Simulation summary

Compound  Space group  System  Method  Remark  Result  lab value
CuCo2VZr2  C2/m  -  HSE06  -  density of states N(E) averaged over approximately E_F ± 0.4 eV 0.657 states/eV per atom; polycrystalline shear modulus in the Voigt-Reuss-Hill approximation 68.51 GPa; Hill Young's modulus E_H 180.9 GPa; maximum phonon frequency at Γ (simulation cell) 302.1 cm^-1; ΔE_mix vs. R-3m Zr2VCo3 and R-3m Zr2VCu3 91.83 meV per atom; VRH Poisson's ratio 0.320  -
CuSc5Se8  F-43m  -  r2SCAN  -  atomic volume 24.4 Å³/atom  -
PtPd3P2Te6  P-3m1  -  PBEsol  -  heat of formation -0.25 eV per atom  -
ZnCu4Zr  F-43m  neutral Zr monovacancy, supercell size: 24 atoms  r2SCAN+D3(BJ)-ATM  -  density of states N(E) averaged over approximately E_F ± 0.4 eV 0.465 states/eV per atom  -
SrWO4  C2/c  Ag substituting for Sr, 1 in 4  LDA  doubtful: it includes the strain energy of another functional's geometry  substitution energy 9.04 eV  -
cubic SnBaO3  -  -  HSE06  -  calculated bandgap 2.48 eV  band gap 3.2 eV (perovskite)
Al12Mn  Im-3  Mn-site Ta, substitution level 1/4  LDA  doubtful: it includes the strain energy of another functional's geometry  substitution energy 0.69 eV  -
BiCu4Au8  C2/m  Au-site Ag (14-fold site), substitution level 1/16  PBEsol  -  substitution energy -0.04 eV  -
SnGe3  R-3m  -  LDA  -  density of states N(E) averaged over approximately E_F ± 0.4 eV 0.088 states/eV per atom  -
rhombohedral CrCl3  -  freestanding sheet, 2-layer-thick film  HSE06  -  E_vac − E_VBM 8.43 eV  -
Sr4Cu4Sb3As  I4mm  -  SevenNet-l3i5 (machine-learned potential)  -  heat of formation -0.66 eV per atom  -
TaNb3C2N2  P-6m2  (11-20) surface, 7.5 Å film  r2SCAN  -  ⟨d_NN⟩ 2.095 Å; slab thickness between the outermost nuclei 6.062 Å; minimum nearest-neighbour distance 1.982 Å  -
CoIrSc2  Fm-3m  -  AM05  -  density of states N(E) averaged over approximately E_F ± 0.4 eV 0.439 states/eV per atom; spin polarization P close to the Fermi level 9.42 %; largest atomic spin magnetic moment 0.470 Bohr magnetons  -
In3Zn2  P4/mbm  -  r2SCAN+SOC  doubtful: it includes the strain energy of another functional's geometry  heat of formation 0.08 eV per atom  -
Ca3RhFeO6  R-3c  neutral O vacancy, 44-atom cell  PBEsol  -  net spin magnetic moment per cell 20 Bohr magnetons; largest atomic spin magnetic moment 3.741 Bohr magnetons  -
WMoRu6  P-3m1  (10-11) surface, 8.3 Å film  LDA  -  density of states N(E) averaged over approximately E_F ± 0.2 eV 1.107 states/eV per atom  -